ωB97X-D3(BJ) predicts that gaseous MgPhCl⁻ (doublet, anion of: chloro(phenyl)magnesium) has a stockholder (Hirshfeld) charge on Mg of 0.06 e, a Hirshfeld population charge on the phenyl ligand of -0.56 e, a stockholder (Hirshfeld) charge on Cl of -0.50 e, a Hirshfeld spin density on Mg of 0.84, a Hirshfeld spin density on the phenyl group of 0.11 and a Hirshfeld spin density on Cl of 0.05.
PBE0-D3(BJ)//ωB97X-D3(BJ) gives gas-phase ligand exchange between VCl4 and SiH2Cl2 to form VHCl3 and SiHCl3 (remark: not checked against measurements) a reaction enthalpy ΔHr (298 K) of 40.8 kJ/mol.
DFT-r2SCAN gives V substituting for Re at the I2 intrinsic stacking fault on (0001) in hexagonal Re (P6_3/mmc) (remark: not checked against measurements) a segregation energy at the site closest to the fault plane (negative = bound) of -0.376 eV.
rev-vdW-DF2 gives the reaction COOH* → CO* + OH* on Al-terminated Ni2Al3(10-11) a transition-state C–O bond length for the bond being broken of 1.53 Å, a magnitude of the imaginary frequency at the transition state in the rigid-slab approximation of 114 cm^-1, a q_Bader(ads) at the TS of -1.14 e and a ZPVE correction to the forward barrier height of -0.06 eV.
r2SCAN on r2SCAN+rVV10 geometries predicts that an S atom (in ClOS; bonded to O and Cl, and to O of the surface) of reacted SOCl2 (split into ClOS (on Hf and O) and Cl (on Hf)) on clean monoclinic HfO2(-111) slab (coverage 0.76 per nm²) (remark: other products may be lower) has a ground-state Bader charge of S of 2.24 e.
r2SCAN+rVV10 on r2SCAN geometries gives an extra La atom in borosilicate glass with four B to 15 Si (Fermi level at mid-gap) (remark: not checked against measurements; the glass is a bond-switching model) a charge state with the lowest formation energy of 1 e.
optB88-vdW//rev-vdW-DF2 predicts that SiH2Cl adsorbed on CsCl-type RuSi(110), Ru/Si termination, Si precoverage 14.4 nm⁻² (0.97 nm² cell) (remark: the same calculation in rev-vdW-DF2 missed its lab check on clean surfaces; the surface itself rearranges) has an E_f [SiH4(g)/HCl(g)/H2(g) reference] of -1.41 eV and a coverage-induced change in adsorption energy from the clean surface (positive if weaker) of 0.73 eV.
PBEsol on r2SCAN+rVV10 geometries predicts that Ruddlesden-Popper Ca4Zr3O10 ((001) film at +2% biaxial strain, space group Pc, the ideal Ruddlesden-Popper cell's axes a ≤ b) (remark: not checked against measurements; the Ruddlesden-Popper cell can't hold tilts that may lower it) has an avg. Ca Born effective charge (BEC, aa component) of 2.39 e, an average Born effective charge of Ca along the b axis of 2.39 e, a mean Born effective charge Z*cc of Ca of 2.48 e, an avg. Zr Born effective charge (BEC, aa component) of 5.66 e, an average Born effective charge of Zr along the b axis of 5.66 e and a mean Born effective charge Z*cc of Zr of 5.32 e.
DFT-r2SCAN gives Mo migration by the vacancy mechanism in OsAl (Pm-3m) (on Al's site, paired with a vacancy of Al) a Bader atomic charge of molybdenum in the transition-state configuration of 0.93 e, a μ(Mo) at the transition state of 0 μB, a transition-state relaxation volume of 4.3 Å3 and a shortest Mo–Os separation in the transition-state geometry of 2.38 Å.
r2SCAN on HSE06 geometries gives the N-Y pair (N_O–Y_Zr) in m-ZrO2 (charge +3, spin 1/2, on the O site with 3 Zr at a mean 2.09 Å, about C1 symmetry, nucleus: O with 1 N at 1.36 Å and 3 Zr at 2.26 to 2.41 Å, 1.36 Å from the atom with the most spin) a ¹⁷O CQ of -12.2 MHz and a net unpaired spin inside the atomic Voronoi polyhedron of 0.118 electrons.
LAK on r2SCAN geometries gives an O atom (bonded to 1 In, 1 Ga and 1 Zn at 1.83 to 2.19 Å) in amorphous indium gallium zinc oxide with an atomic ratio of In:Ga:Zn = 2:1:1 (defect-free, quenched sample 8) (remark: such values missed their lab check; a learned potential made the glass; the sign means little, as η is near 1) a C_Q(¹⁷O) of 3.21 MHz.
HISS predicts that Pt-for-Si substitution near the Si3N4/Si(001) interface (3.9 Å into the Si from interface 1) (remark: one site in one model) has a defect level (+1/0) above EV of silicon of 0.10 eV and a defect level (0/-1) above EV of silicon of 1.09 eV.
r2SCAN+rVV10 gives PH3 on the clean SrO-terminated tetragonal SrTiO3(001) surface (coverage 0.83 per nm², intact) (remark: the real surface's reconstruction is left out) a Bader charge on the adsorbate (net, positive for electron loss) of -0.04 e and an adsorption-induced change in vacuum level, ΔE_vac of 0.06 eV.
r2SCAN+rVV10 gives a surface C atom (bonded to H and 3 Si; level with the adsorbate-free surface's top heavy atom) beside reacted HCl (split into Cl (on Si) and H (on C)) on bare 4H-SiC(11-20) (coverage 0.93 per nm²) (remark: other products may be lower) an internuclear distance of the carbon-hydrogen bond of 1.09 Å, a smallest bonded C–Si distance of 1.82 Å and a largest bond length d(C–Si) of 1.98 Å.
LAK on r2SCAN geometries gives an O atom (bonded to 1 Ga and 2 Zn; 2.84 Å from the defect) at interstitial H (charge +1; as a hydroxyl; nearest metals Ga at 2.5 Å, Zn at 2.5 Å, Zn at 2.6 Å, In at 2.8 Å and Ga at 3.0 Å) in amorphous indium gallium zinc oxide with an atomic ratio of In:Ga:Zn = 1:2:1 (remark: such values missed their lab check; a learned potential made the glass) a C_Q(¹⁷O) of 4.94 MHz.
HISS + transition-state theory with a kT/h prefactor predicts that a Si dangling bond (backed by two O and one Si) near the interface of SiO2 on Si0.75Ge0.25(110) strained to Si (1.4 Å into the amorphous SiO2 from interface 1, total charge 0, reaction: Si-H + NH3 → Si-NH2 + H2) (remark: one path at one site in one model; an end point may not be fully relaxed; more than one step, with one saddle converged; not checked against measurements) has a log10(k_rev/s⁻¹) with zero-point energy correction at 125 °C of 1.0 and a log10(k_rev/s⁻¹) with zero-point energy correction at 400 °C of 6.1.
G0W0@ωB97X-D3(BJ)//ωB97X-D3(BJ) gives gaseous SiF(NMe2) (name: (dimethylamido)fluorosilicon) (remark: not checked against measurements) an ionization energy of occupied level 11, counted from the highest, degenerate levels grouped of 21.2 eV, an ionization energy of occupied level 12, counted from the highest, degenerate levels grouped of 23.5 eV, an ionization energy of occupied level 13, counted from the highest, degenerate levels grouped of 28.2 eV and an ionization energy of occupied level 14, counted from the highest, degenerate levels grouped of 36.4 eV.
DFT-HSE06 gives a Ga dangling bond (backed by two As and one O) with added NH2 near the interface of Al2O3 on cation-terminated In0.5Ga0.5As(001) (0.3 Å into the In0.5Ga0.5As from interface 2, the lower cation-terminated (001) face of In0.5Ga0.5As against Al2O3) (remark: one site in one model; shallow levels aren't counted; a lower structure may be missing; the passivant also bonds to other atoms) a q (E_VBM ≤ EF ≤ E_CBM, In0.5Ga0.5As) of 0.00 e.
LAK on r2SCAN geometries gives an H atom (of a hydroxyl; nearest O at 0.976 and 1.93 Å; its O has Zn at 2.00 Å (which has 4 O), Zn at 2.08 Å (5 O), In at 2.30 Å (6 O)) at interstitial H (charge -1; as a hydroxyl; nearest metals Zn at 2.4 Å, Zn at 2.5 Å, In at 2.7 Å, In at 2.8 Å and In at 3.0 Å) in amorphous In-Zn mixed oxide with a molar In-to-Zn ratio of 2:1 (remark: such values missed their lab check, which had only other elements; a learned potential made the glass; metals trap two of the electrons, and in HSE06 such forms are almost never as stable as charge +1; includes a lasting rearrangement of the glass) a quadrupolar coupling C_Q(²H) of 0.259 MHz and a ηQ of 0.03.
r2SCAN with semicore states predicts that an O atom (bonded to 1 In, 1 Ga and 2 Zn at 1.88 to 2.22 Å) in amorphous In-Ga-Zn oxide (In:Ga:Zn = 2:1:2) (defect-free, quenched sample 6) (remark: such values missed their lab check; a learned potential made the glass) has a C_Q(¹⁷O) of -1.00 MHz.
HSE06 on r2SCAN geometries predicts that InAs (space group F-43m) doped with N to 1.1×10²¹ cm⁻³ (6.25% substitution of As) (periodic array of neutral dopants, at the undoped r2SCAN+rVV10 lattice, no spin-orbit coupling) (remark: this method missed its lab check; the doped cell's gap is inverted; the doped cell is a semimetal) has a computed doping-induced band gap change between the host-like band edges of -0.448 eV.
a mean-field microkinetic model on optB88-vdW//rev-vdW-DF2 (worse than guessing on published processes) gives thermal ALD of Ni on Ni(111) from Ni(Me-amd)2, then NH3, then H2 (doses: 10 Pa for 2 s then 100 Pa for 10 s then 100 Pa for 10 s, with 5 s purges, Me-amd: N,N'-dimethylacetamidinate) (remark: this model missed its lab check; the model has no sink for the precursor's carbon, so any that stays limits growth; self-limited growth) a net per-cycle Ni growth at 300 °C of 1.0 atoms/nm² and a net per-cycle Ni growth at 400 °C of 2.7 atoms/nm².
DFT-r2SCAN gives the H interstitial (H_i) in tetragonal ZrSiO4 (I4_1/amd) (charge -1, C2h symmetry, atom: the defect's H, with 2 Si as neighbours) a ∠(Si–H–Si) of 180 °.
LC-ωPBE-D3(BJ)/SMD//B3LYP-D4 with no outer waters predicts that the aqueous conversion of [Mg(NO3)(OH)(H2O)4] (octahedral, singlet, ligand bound by 1 O) to [Mg(NO3)(OH)(H2O)3] (octahedral, singlet, ligand bound by 2 O) (balanced by liquid water; ligand, in any protonation state: nitrate) (remark: not checked against measurements) has a standard free energy change ΔG° at 25 °C of -7.5 kJ/mol.